Calculated properties

[one-shot HSE06 on r2SCAN+rVV10 orbitals and geometries] vacuum-separated Hf0.5Zr0.5O2 (-111) slab containing 6 cation layers and constructed from the monoclinic structure (space group P21/c), Hf and Zr in alternate planes, with 2 H2O taken up on each face, doped with 1 Ge for Hf per 44 Å² cell, dopants in the middle layers (remark: not checked against measurements): E_sol (from rutile GeO2, releasing m-HfO2) = 1.137 eV per Ge